crystal, space group, system, theory, remark, result
amorphous In-Ga-Zn-O (In:Ga:Zn = 1:3:6), -, "O atom (neighbours Zn at 1.92 Å (which has 4 O), Zn at 2.00 Å (5 O), In at 2.02 Å (4 O); 2.41 Å from the defect) at an O vacancy with one H 2.9 Å away (charge -1; as H on metal; the missing O was bonded to 1 Ga and 2 Zn; the metals nearest to the vacant site are Ga at 1.5 Å, Zn at 1.7 Å, Zn at 1.8 Å, Zn at 2.7 Å and Ga at 3.3 Å)", HSE06 ΔSCF on r2SCAN geometries, "not checked against measurements; a learned potential made the glass; metals trap two of the electrons, and in HSE06 such forms are almost never as stable as charge +1; without the cell's charged background, about 0.2 eV higher per unit of positive charge", "O 1s chemical shift in binding energy, referenced to the average of all O sites in the defect-free film -0.68 eV"
bare Cu(111), -, "Si atom (in SiH3; bonded to 3 H, and to 3 Cu of the surface) of the adsorbed product of the step SiH3(NiPr2) → SiH3* + NiPr2*, coverage 1.14 per nm²", RPBE ΔSCF on r2SCAN+rVV10 geometries, "its lab check passed, but had no case like this; the product may have lower forms", Si 2p3/2 core-level binding energy relative to EF (calibrated against one experimental peak) 99.71 eV
Si3Ge (P-4m2) with B on 1.04% of the Si sites (3.8×10²⁰ cm⁻³), -, "ordered alloy, periodic array of neutral dopants, site beside 4 Si, at the undoped r2SCAN lattice, site symmetry -42m, no spin-orbit coupling", LAK on r2SCAN geometries, "not checked against measurements; another form is close in energy, and other methods may prefer it", rigid-band Fermi energy measured downward from the valence band edge of the dopant-free host at matched hole density 0.182 eV; rigid-band density of states at the Fermi level of the undoped host at the same hole concentration 3.4e+21 per eV per cm³
PtAl₂, Fm3̄m, substitutional Hf impurity at the Al site (Hf_Al), optB86b-vdW on r2SCAN geometries, not checked against measurements, solution energy of Hf relative to bulk Hf and bulk Al 0.46 eV
corundum (Al₂O₃), -, "Hf–Hf complex (Hf_Al–Hf_Al), charge +1, spin 1/2, about D3 symmetry, nucleus: O with 4 Al at 1.81 to 1.98 Å, 4.49 Å from the atom with the most spin, mean of 6 alike", HSE06, -, smallest-magnitude principal value of the ¹⁷O hyperfine tensor -0.86 MHz; ¹⁷O principal hyperfine coupling constant (middle by magnitude) -0.89 MHz; largest-magnitude principal value of the ¹⁷O hyperfine tensor -1.62 MHz; core spin-polarisation contribution to A_iso(¹⁷O) 0.10 MHz
CoSi₂, Fm3̄m, "V_Si–O complex, O coordinated by 1 Si and 2 Co, vacancy formation energy included, O from H₂O releasing H₂, removed Si referenced to elemental Si", PBEsol on rescaled r2SCAN geometries, not checked against measurements, dissolution energy neglecting zero-point vibrations 3.70 eV; ZPE-corrected solution energy (ZPE from r2SCAN) 3.49 eV
hydroxylated bixbyite In₂O₃(111) surface with 3.4 bridging OH/nm², -, "band of the symmetric Mo-O stretch of O bonded to In and Mo (one mode per cell) at the reacting site after the step O-H* + MoO2Cl2 → O-MoO2Cl* + HCl, computational cell 1.8 nm² in area", rev-vdW-DF2, the product may have lower forms, mean internuclear distance r of the bonds taking part in the stretch 1.739 Å
Co, Fm-3m, "open step along [11-2] on the (111) surface, unreconstructed, one layer high, from the vicinal (354) surface with terraces 9.8 Å wide", PBEsol, such dipoles came out smaller than the few measured ones, step dipole per period along the edge (positive values lower the work function) 0.464 D
single Si atom adsorbed on monolayer WS₂, -, -, r2SCAN+rVV10, this method missed its lab check on barriers; a lower route may have been missed; assumes that the spin changes freely along the path, lowest-barrier direction's hop activation energy 0.397 eV
bare Pt(111), -, "O atom (bonded to Mo) of intact adsorbed MoO2Cl2, coverage 0.94 per nm²", r2SCAN ΔSCF on r2SCAN+rVV10 geometries, "not checked against measurements; partly dissociated, with a bond stretched by over 18%", "O 1s binding energy shift relative to O bonded to Mo in gas-phase MoO₂Cl₂ (work function of the adsorbate-free surface added) -3.08 eV; O 1s BE shift, initial-state part (adsorbate-free surface WF added, reference: O bonded to Mo in gas-phase MoO₂Cl₂) -0.18 eV; O 1s BE shift due to final-state effects, referenced to O bound to Mo in MoO₂Cl₂ vapor (WF of the adsorbate-free surface added to the BE) -2.90 eV"
"Ti(CH₃)Cl₃* + Al* → Ti(CH₃)Cl₂* + AlCl* on Al₃Ti(110) (Al termination, precovered with 17.1 Al per nm²)", -, slab area 1.4 × 10⁻¹⁴ cm² per cell, rev-vdW-DF2, "the surface itself rearranges; the program warned about an electronic state; the barrier may be too low, as DFT didn't follow the whole path; DFT didn't follow the whole path", TS Ti···Cl distance (bond cleavage) 2.34 Å; length of the forming Cl-Al bond in the transition state 2.46 Å; TS imaginary mode frequency with a frozen slab (absolute value) 35 cm⁻¹; net Bader charge of the adsorbate at the transition state -0.28 e; ZPE(TS) − ZPE(reactant state) -0.02 eV
zinc-blende GaP, F4̄3m, "substitutional Cu impurity at the Ga site (Cu_Ga), spin state with total moment 2 μB for defect charge 0 and 1 μB for defect charge -1", HISS, "such barriers missed their lab check, and real ones can be far lower", hole capture barrier from Marcus theory (initial charge state -1) 0.10 eV
SiH₂I₂* → SiH₂I* + I* step on CsCl-type RuSi(110) with Ru/Si termination and a CO precoverage of 6.2 nm⁻², -, slab area 0.97 × 10⁻¹⁴ cm² per cell, harmonic transition-state theory on RPBE//rev-vdW-DF2, "it may split as it lands; the saddle has no imaginary mode on a rigid slab; the reactant is unbound in this method, so this means little", decadic logarithm of the forward rate coefficient in s⁻¹ at 200 °C -1.4; decadic logarithm of the forward rate coefficient in s⁻¹ at 300 °C 1.0; decadic logarithm of the forward rate coefficient in s⁻¹ at 400 °C 2.7
wurtzite AlN, P6₃mc, "vacancy–Ga complex (V_N–Ga_Al), charge -2, spin 1/2, about Cs symmetry, nucleus: N with 4 Al at 1.86 to 1.94 Å, 3.55 Å from the atom with the most spin, mean of 2 alike", HSE06, -, spin-up minus spin-down p occupation in the atom's PAW sphere 0.029 electrons
SiH₄* → SiH₃* + H* on the Si-terminated Mo₃Si(110) surface with 3.0 CO/nm² preadsorbed, -, slab area 1.35 × 10⁻¹⁴ cm² per cell, r2SCAN+rVV10//rev-vdW-DF2, not checked against measurements, "energy change of the surface reaction, each species adsorbed on its own 0.06 eV"
monoclinic HfO₂, P2₁/c, "Cu–Al complex (Cuᵢ–Al_Hf), charge -1, spin 1/2, about C1 symmetry, nucleus: O with 4 Hf at 2.08 to 2.29 Å, 2.47 Å from the atom with the most spin", DD-PBE0 on HSE06 geometries, this charge is never the stable one, "isotropic ¹⁷O hyperfine constant A_iso -38.4 MHz; axial component of the ¹⁷O hyperfine tensor, (A∥ − A_iso)/2 -8.73 MHz; ¹⁷O CQ -0.83 MHz; spin density integrated over the atom's Voronoi cell 0.069 electrons"
vitreous CaMgSi₂O₆, -, "reaction Ca-O + H2 → Ca-H + H-O of one molecule with one Ca-O bond, at one 2.45 Å bond picked for a low product, with the attacked Ca bonded to 5 O, and the leaving O to 1 Si, 1 Mg and 1 Ca at angles of 98° and 137° to the bond", rev-vdW-DF2 on r2SCAN+rVV10 geometries, "barely checked against measurements; a learned potential made the glass; other bonds change too; probably about 0.2 eV too low, to judge by coupled cluster on molecules; the search is unsure in glasses with a metal", TS energy (relative to the isolated molecule and bare glass) 1.34 eV
alpha-GaN, -, "Ga–B complex (Gaᵢ–B_Ga), charge 0, spin 1/2, about Cs symmetry, nucleus: N with 1 B at 1.32 Å and 2 Ga at 1.88 Å, with the most spin", HSE06, -, ¹⁴N isotropic hyperfine coupling constant 15.2 MHz; ¹⁴N anisotropic hyperfine constant b (A∥ = a + 2b) 17.5 MHz; spin density integrated over the atom's Voronoi cell 0.321 electrons; integrated s spin density inside the atomic PAW sphere 0.009 electrons; spin-up minus spin-down p occupation in the atom's PAW sphere 0.222 electrons
TaB₂, P6/mmm, "vacancy-assisted Mo migration, substitutional on the Ta site, paired with V_Ta", RPBE on r2SCAN geometries, not checked against measurements; activation energies built on it missed their lab check, "Em in the (001) plane 5.37 eV; upper bound on the migration barrier for three-dimensional diffusion 7.74 eV; E_saddle,max (solute hops) − E_min (solute–vacancy pair) 4.68 eV"
ferroelectric orthorhombic ZrO₂ (space group Pca21) with 3.12% of the anion sites occupied by Se, -, "σ = 0, Zr₃₂O₆₂Se₂ cell, lowest unconstrained +P → −P path found for 32 f.u.", r2SCAN+rVV10, -, transition-state cell volume normalised by the number of cation sites 34.69 Å^3; computed energy gap (at the transition state) 2.4 eV
"H-saturated Si(100)-2×1 (two H per dimer, one on each Si)", -, "reaction Si-H* + GaMe3 → Si-Me* + GaHMe2 (ligand's swap with surface hydrogen), simulation box cross-sectional area: 1.18 nm2", r2SCAN+rVV10, -, new Si-C bond length in the product 1.90 Å
gas-phase dissociation WCl5(NEt2) → WCl4(NEt2) + Cl, -, -, PBE0-D3(BJ)//ωB97X-D3(BJ), not checked against measurements, bond dissociation energy D_0 2.21 eV
gas-phase dissociative electron attachment e⁻ + AsMe2(NEt2) → AsMe(NEt2)⁻ + CH3, -, -, CCSD(T)//ωB97X-D3(BJ), not checked against measurements, reaction threshold energy from thermochemistry at 0 K 1.81 eV
ZnInGaO₄, R3m, "substitutional La impurity at the Ga site (La_Ga), ordered structure, neutral charge state", r2SCAN + T-matrix, "not checked against measurements; the real, disordered material conducts heat much less well", "lowest resonant phonon-scattering frequency, sharp or broad, from the scattering phase shifts 1.9 THz"
LiF, Fm-3m, "(211) surface, 15.5 Å slab, with a stepped cut in a cell of 5.64 × 6.91 Å, for the F atom 1.48 Å below the outermost atom", r2SCAN, "the clean faces are a reconstruction, which may need heat to form", QTAIM atomic charge -0.91 e; shortest fluorine-lithium distance 1.891 Å
"thermal ALD of HfSi on Si-terminated HfSi(210) (axes b < c < a) from Hf(N(CH3)2)3Cp, then SiH2Cl2", -, "doses: 10 Pa for 2 s then 100 Pa for 10 s, with 5 s purges", a mean-field microkinetic model on RPBE//rev-vdW-DF2 (worse than guessing on published processes), "this model missed its lab check; the model has no sink for the precursor's carbon, so any that stays limits growth; no growth of HfSi; that may be false, as this functional puts deposition too far uphill", net number of Hf atoms deposited per unit area per cycle at 100 °C 0.00 atoms/nm²; net number of Si atoms deposited per unit area per cycle at 100 °C 0.00 atoms/nm²; net number of Hf atoms deposited per unit area per cycle at 200 °C 0.00 atoms/nm²; net number of Si atoms deposited per unit area per cycle at 200 °C 0.00 atoms/nm²; net number of Hf atoms deposited per unit area per cycle at 300 °C 0.00 atoms/nm²; net number of Si atoms deposited per unit area per cycle at 300 °C 0.00 atoms/nm²
interstitial Co in amorphous Al₂SiO₅, -, "q = +2 e, averaged over the simulation cells", r2SCAN, a learned potential made the glass, "QTAIM charge of Co at the start of migration 1.39 e; total magnetisation at the starting point of the migration path 3 μ_B; nearest-neighbor distance of Co in the initial state of migration 1.96 Å; deformation energy of the glass, initial site of the hop 2.10 eV"
"4H-SiC(000-1), with one F on each top C atom", -, "etch step (*Si)3CF + HF(g) → (*Si)2CHF + *SiF (HF breaking the C-Si back bond), 0.98 nm² cell", HSE06-D3(BJ)//r2SCAN+rVV10, on the hexagonally stacked one of this polytype's two terraces; other bonds change too, "computed electronic gap of the thin slab model at the TS geometry, counting surface states 2.97 eV"
amorphous In-Ga-Zn oxide (In:Ga:Zn = 2:1:1), -, "Ga atom (with a share of the trapped electrons; neighbours O at 1.87, 1.95 and 1.96 Å; nearest metal In at 2.66 Å; 1.62 Å from the defect) at an O vacancy with one H 2.3 Å away (charge -1; as H on metal; the missing O was bonded to 1 In, 1 Ga and 1 Zn; the metals nearest to the vacant site are Ga at 1.6 Å, In at 1.8 Å, Zn at 2.6 Å, Zn at 2.9 Å and Ga at 3.4 Å)", HSE06 on r2SCAN geometries, "such values missed their lab check; a learned potential made the glass; metals trap two of the electrons, and in HSE06 such forms are almost never as stable as charge +1", gallium-71 quadrupolar coupling C_Q -25.5 MHz; quadrupolar asymmetry parameter ηQ 0.75
sixfold-coordinated site on the α-AlF₃ (011̄2) surface, -, "reaction Al(PMe3)2* + 3 F* → Al vacancy + AlF3(PMe3)2(g) at a top Al atom (originally bonded to 6 F), periodic surface cell, 1.92 nm² in area", RPBE//r2SCAN+rVV10, not checked against measurements; a state may be metastable, desorption energy of the volatile etch product 1.18 eV
the reaction CH3Cl* → CH3* + Cl* on Al/Cu-terminated θ-CuAl2(101), -, -, rev-vdW-DF2, this method missed its lab check, barrier height from the adsorbed reactant to the transition state 0.60 eV; saddle-point energy with respect to the gaseous reactant 0.31 eV
Ru(CH₂CHCHCH₂)(CO)₃* → Ru(CH₂CHCHCH)(CO)₃* + H* on Ru(0001) precovered with 10.1 O/nm², -, slab area 1.59 × 10⁻¹⁴ cm² per cell, harmonic transition-state theory on optB88-vdW//rev-vdW-DF2, "the same calculation in rev-vdW-DF2 missed its lab check on clean surfaces' barriers; a ligand is bound by another atom than usual; may be too fast, as any rise to the separated fragments isn't counted", decadic logarithm of the forward rate coefficient in s⁻¹ at 200 °C 2.1; decadic logarithm of the forward rate coefficient in s⁻¹ at 300 °C 4.0; decadic logarithm of the forward rate coefficient in s⁻¹ at 400 °C 5.3